DFT results

With r²SCAN+SOC, we obtain for a neutral Y vacancy (next to 3 C) in Y6C2N (C2/m) (36-atom cell, from the pure elements) (remark: doubtful: it includes the strain energy of another functional's geometry) a defect formation enthalpy ΔH_f of 3.5 eV.